PBEsol predicts that rhombohedral germanium telluride ((0001)-plane biaxial strain: -0.8%) has a relative change in the (0001) interplanar spacing of 0.738 %.

PBEsol predicts that Au4InBi [R3] (-1.5% biaxial strain in the (0001) plane) has a relative change in the (0001) interplanar spacing of 1.843 %.

r2SCAN+D3(BJ) predicts that MoSTe [R3m, no. 160] ((0001)-plane biaxial strain: -1.6%) has a relative change in the (0001) interplanar spacing of 1.010 %.

rev-vdW-DF2 predicts that MnFeBr6 [R3] (+3.6% biaxial strain in the (0001) plane) has a relative change in the (0001) interplanar spacing of -1.527 %.

LDA predicts that Ta2VN3 [P-6, no. 174] ((0001)-plane biaxial strain: -0.75%) has a relative change in the (0001) interplanar spacing of 0.351 %.

rev-vdW-DF2 predicts that Sn3PtSe8 [P-3m1, no. 164] ((0001)-plane biaxial strain: +1%) has a relative change in the (0001) interplanar spacing of -1.421 %.

PBE predicts that GeSi5 [P3m1, no. 156] ((0001)-plane biaxial strain: -2%) has a relative change in the (0001) interplanar spacing of 0.659 %.

PBE+D3(BJ) predicts that In2Ga2Se3Te [P3m1] (-4.5% biaxial strain in the (0001) plane) has a relative change in the (0001) interplanar spacing of 2.997 %.

PBE+D3(BJ) predicts that TaWS2Se2 [P3m1, no. 156] ((0001)-plane biaxial strain: +1.5%) has a relative change in the (0001) interplanar spacing of -0.410 %.

PBEsol gives GaAlO3 [R3c, no. 161] ((0001)-plane biaxial strain: +1.5%) a relative change in the (0001) interplanar spacing of -0.922 %.

PBE+D3(BJ) predicts that Nb2Mo2SSe7 [P3m1, no. 156] ((0001)-plane biaxial strain: +0.5%) has a relative change in the (0001) interplanar spacing of -0.209 %.

PBE gives calcite-type gallium borate ((0001)-plane biaxial strain: -3%) a relative change in the (0001) interplanar spacing of 2.373 %.

PBE gives Mg3ZnO4 [R-3m, no. 166] ((0001)-plane biaxial strain: -3%) a relative change in the (0001) interplanar spacing of 1.376 %.

PBEsol gives DyFeCo4 [P-6m2, no. 187] ((0001)-plane biaxial strain: -0.5%) a relative change in the (0001) interplanar spacing of 0.394 %.

PBE predicts that calcite-type scandium borate [R-3c, no. 167] ((0001)-plane biaxial strain: +2.4%) has a relative change in the (0001) interplanar spacing of -2.380 %.

PBE gives Al8P7As [R3m, no. 160] ((0001)-plane biaxial strain: +0.75%) a relative change in the (0001) interplanar spacing of -0.377 %.

PBEsol gives La2FeAlO6 [R-3, no. 148] ((0001)-plane biaxial strain: -1.6%) a relative change in the (0001) interplanar spacing of 1.225 %.

LDA gives Ni2Cu5 [R-3m, no. 166] ((0001)-plane biaxial strain: -1.2%) a relative change in the (0001) interplanar spacing of 0.863 %.

PBEsol predicts that HgZn2SeTe2 [P3m1, no. 156] ((0001)-plane biaxial strain: -3.6%) has a relative change in the (0001) interplanar spacing of 2.692 %.

PBEsol predicts that InGa2AlO6 [R3] (-3% biaxial strain in the (0001) plane) has a relative change in the (0001) interplanar spacing of 2.403 %.

PBE+D3(BJ) gives InGa3Se3S [P3m1, no. 156] ((0001)-plane biaxial strain: +2.4%) a relative change in the (0001) interplanar spacing of -1.362 %.

PBEsol gives In4Ga3As7 [R3m, no. 160] ((0001)-plane biaxial strain: -3%) a relative change in the (0001) interplanar spacing of 1.731 %.

PBE+D3(BJ) predicts that CdI2-type tin diselenide ((0001)-plane biaxial strain: +3%) has a relative change in the (0001) interplanar spacing of -4.109 %.

PBEsol predicts that AlV [P-6m2, no. 187] ((0001)-plane biaxial strain: +0.75%) has a relative change in the (0001) interplanar spacing of -0.295 %.

PBEsol gives MgCdTe2 [P3m1, no. 156] ((0001)-plane biaxial strain: +1.5%) a relative change in the (0001) interplanar spacing of -1.260 %.

PBE gives PbSiC2 [R3m] (-1% biaxial strain in the (0001) plane) a relative change in the (0001) interplanar spacing of 0.331 %.

PBE+D3(BJ) predicts that MoVS3Te [P3m1] (+2.4% biaxial strain in the (0001) plane) has a relative change in the (0001) interplanar spacing of -0.868 %.

PBEsol predicts that ZrSiC2 [P3m1, no. 156] ((0001)-plane biaxial strain: -1%) has a relative change in the (0001) interplanar spacing of 0.626 %.

LDA gives ScBiFe2O6 [R3] (-3% biaxial strain in the (0001) plane) a relative change in the (0001) interplanar spacing of 3.942 %.

PBE predicts that Al2O3 [R3m] (-2% biaxial strain in the (0001) plane) has a relative change in the (0001) interplanar spacing of 0.974 %.

PBE predicts that Sr5Al9 [R-3m, no. 166] ((0001)-plane biaxial strain: +2%) has a relative change in the (0001) interplanar spacing of -0.783 %.

PBEsol predicts that HfZrCSe [R3m] (+1.2% biaxial strain in the (0001) plane) has a relative change in the (0001) interplanar spacing of -0.835 %.